| crystal | space group | case | expt. | functional | calculated band gap [eV] |
|---|---|---|---|---|---|
| BaO$_8$P$_2$Si | No. 12 | at 1.5 GPa | - | evGW@r2SCAN | 8.91 |
| FrLi$_3$S$_2$ | No. 164 | -2% biaxial strain in the (10-10) plane | - | DD-PBE0 | 4.85 |
| AlTe | R-3m | - | - | LDA | 0.92 |
| Ga$_3$In$_3$P$_4$Sb$_2$ | No. 156 | +1.5% shear strain between [11-20] and [1-100] | - | BLYP+D3 | 0.00 |
| PtSb$_2$ | No. 225 | - | PtSb2 (Pa-3): band gap 0.1 eV (indirect, approximate, optical absorption) | HSE12s+SOC | 0.00 |
| Cs$_3$HO$_4$S | No. 215 | - | - | DD-RSH-CAM | 5.79 |
| At$_2$Pb | No. 186 | +2.4% uniaxial strain along [11-20], other dimensions held | - | HSE | 2.17 |
| rock-salt GaTe | - | -3% uniaxial strain along [111] | unstrained GaTe (layered, C2/m): band gap 1.8 eV (0 K) | GGA-PBEsol | 0.00 |
| Hg$_2$Mg$_2$Se$_3$Te | No. 160 | -1% biaxial strain in the (11-20) plane | - | HSE | 0.80 |
| Cd$_3$MgS$_2$Se$_2$ | No. 160 | - | - | mTASK | 1.25 |
| Al$_2$As$_3$B$_4$Sb$_3$ | No. 156 | - | - | CAM-B3LYP+SOC | 3.68 |
| AlInS$_4$Zn | No. 82 | - | - | r2SCAN+rVV10 | 2.70 |
| CaCd2Sb2 | P-3m1 | at 6 GPa | - | GGA-PBEsol | 0.22 |
| Sn7Ge3PbSi | P3m1 | at 1.5 GPa | - | HSE | 0.00 |
| Au$_4$GaHg$_3$Mg$_4$ | No. 215 | - | - | HSE | 0.00 |
| AlAs$_4$Ga$_2$In | No. 82 | - | - | DSH | 1.56 |
| Mg$_2$S$_2$Te$_3$Zn$_3$ | No. 160 | - | - | HSE | 1.60 |
| NaCd2GaSe4 | Pmn21 | - | - | GGA-PBEsol | 1.13 |
| AgSnP | R3m | - | - | HSE | 1.49 |
| Al$_2$O$_3$ | No. 194 | at 12 GPa | Al2O3 (phase not stated) at ambient pressure: band gap 9.1 eV (single crystal, from linear temperature dependence to 0 K, VUV reflectance) | HSE | 6.65 |
| N$_3$RuTaV | No. 143 | - | - | HSE | 0.00 |
| NaAg2BiBr4Cl2 | P1 | - | - | TM | 2.41 |
| CuInZr | No. 186 | on the lattice of ZrAuIn | - | r²SCAN | 0.00 |
| HfMgO$_3$ | No. 12 | - | - | HSE | 4.65 |